Calculated properties

KSnF3 in R-3, (10-11) surface, 21.4 Å film by SevenNet-0 (machine-learned potential) => specific surface energy 0.30 J m⁻²
rhombohedral AgNCO in #148, Co on the Ag site (Co_Ag), 16.7% Co by vdW-DF2 => M_tot per cell 2 μB, maximum site-projected spin moment 1.871 μB
In2Al3P5 in Cm, Ga substituting for Al (site 2 of 3), 1 in 9 by DFT (PBEsol) => substitutional energy 0.39 eV
tetragonal Hf2CrN3 in #139, (001) facet, 13.1 Å film by r²SCAN+rVV10 => work function φ 2.22 eV
MgI2 in P3m1 by r²SCAN+D3(BJ)+SOC => electron band mass 0.54 m_0
Sn7ZnO8 in Amm2, Pb substituting for Sn (site 2 of 5), 1 in 14 by RS-DDH => theoretical largest gap near EF 1.381 eV, theoretical energy gap between occupied and unoccupied states 1.381 eV
orthorhombic PtPd5GeSi2 in #38, (010) facet, 16.7 Å film by HSE12s => work function φ 4.66 eV
tetragonal LaCoSb2 in #129, neutral vacant Sb site (Va_Sb) (8-fold site), 32-atom cell by DFT (PBEsol) => average DOS within approximately ±0.4 eV of the Fermi level 0.668 states/eV per atom, spin polarization ratio near the Fermi energy -3.94 %, M_tot per cell 6.159 μB, maximum site-projected spin moment 0.821 μB
Co7Ni2 in P-31m, neutral Ni-on-Co antisite (next to 6 Co and 6 Ni), 27-atom cell, Ni-rich by HSE06 hybrid DFT (remark: doubtful: it includes the strain energy of another functional's geometry) => energy of formation -0.16 eV
orthorhombic Ru3Ir in #59, (100) facet, 8.5 Å film by WC (remark: doubtful: it includes the strain energy of another functional's geometry) => specific surface energy 2.94 J m⁻²
GeCu2O4 in Fddd, P substituting for Ge, 1 in 4 by DFT (PBEsol) (remark: not the ground state) => average DOS within approximately ±0.4 eV of the Fermi level 0.270 states/eV per atom, spin polarization ratio near the Fermi energy -35.84 %, M_tot per cell 6.843 μB, maximum site-projected spin moment 0.557 μB
MgTi3N in R-3m, Zr substituting for Ti, 1 in 21 by DFT (PBEsol) => average DOS within approximately ±0.4 eV of the Fermi level 0.717 states/eV per atom
Mn2B in I4/mcm, S substituting for B, 1 in 8 by r2SCAN meta-GGA => unit-cell parameter a 5.064 Å, lattice constant c 4.114 Å, ⟨dNN⟩ (dopant site, 10-fold coordination) 2.209 Å, volumetric strain based on volume per atom 2.739 %
Ag3Te in P63/mmc, (0001) surface, 9.5 Å film by mBEEF => average DOS within approximately ±0.2 eV of the Fermi level 0.233 states/eV per atom
monoclinic HfTaNb in #8 by OFR2 => average DOS within approximately ±0.4 eV of the Fermi level 1.269 states/eV per atom
tetragonal MgRh4Ge6 in #121, (001) facet, 13.6 Å film by DFT (PBEsol) => specific surface energy 1.44 J m⁻²
tetragonal Ta2NbO6 in #136, (001) facet, 13.0 Å film by DFT (PBEsol) => average DOS within approximately ±0.2 eV of the Fermi level 0.495 states/eV per atom
orthorhombic LaYIrGa in #38, (010) facet, 4.2 Å film by HISS (remark: doubtful: it includes the strain energy of another functional's geometry) => specific surface energy 0.81 J m⁻²
half-Heusler ScPtSn, (110) facet, 11.2 Å film by HSE06 hybrid DFT => work function φ 3.92 eV
triclinic hilgardite (Ca2H2B5O10Cl) in #1 by r2SCAN meta-GGA => unit-cell parameter a 6.285 Å, lattice constant b 6.468 Å, lattice constant c 6.571 Å
Ru2IrCo4 in R3m, (11-20) surface, 6.5 Å film by DFT (PBEsol) => average DOS within approximately ±0.2 eV of the Fermi level 1.343 states/eV per atom, spin polarization ratio near the Fermi energy -21.00 %, maximum site-projected spin moment 1.788 μB
orthorhombic KCN in #59, (001) facet, 15.8 Å film by DFT-LDA => specific surface energy 0.46 J m⁻²
rhombohedral In6GaAs7 in #160, Ge on the As site (Ge_As) (site 4 of 7), 14.3% Ge by r2SCAN meta-GGA (remark: doubtful: the k-mesh, or the interpolation on it, may be too coarse) => ⟨dNN⟩ (dopant site, 4-fold coordination) 2.576 Å
tetragonal SrZn4Ge3 in #123 by BEEF-vdW (remark: doubtful: it includes the strain energy of another functional's geometry) => enthalpy of formation -0.18 eV/atom
Ir7Co in Fm-3m, Rh substituting for Co, 1 in 4 by DFT-LDA => average DOS within approximately ±0.4 eV of the Fermi level 1.156 states/eV per atom, spin polarization ratio near the Fermi energy 2.60 %, maximum site-projected spin moment 0.587 μB
orthorhombic Ca3Ir2Zn3 in #63, (001) facet, 22.2 Å film by HSE06 hybrid DFT => average DOS within approximately ±0.2 eV of the Fermi level 0.246 states/eV per atom
hexagonal YPdAs in #186 by DFT (PBEsol) => enthalpy of formation -1.21 eV/atom
tetragonal Mn4Co3Ni in #123, neutral Ni antisite on the Mn site (Ni_Mn) (next to 4 Co and 4 Ni), 32-atom cell, from the pure elements by MACE-MPA-0 (machine-learned potential) => energy of formation 0.63 eV
AgCu2PS4 in Pmn21, Au substituting for Ag, 1 in 4 by PET-OMAD-S (machine-learned potential) => substitutional energy 0.56 eV
Sc2S in P4/nmm, (101) surface, 10.1 Å film by r2SCAN meta-GGA => work function φ 3.43 eV
triclinic Ga2PSb in #1, neutral interstitial H (H_i), 32-atom cell, from the pure elements by DFT-LDA (remark: doubtful: it includes the strain energy of another functional's geometry) => energy of formation 1.23 eV
double perovskite Cs2NaErCl6, Sc on the Er site (Sc_Er), 1 in 4 by PET-OMat-S (machine-learned potential) => substitutional energy 0.72 eV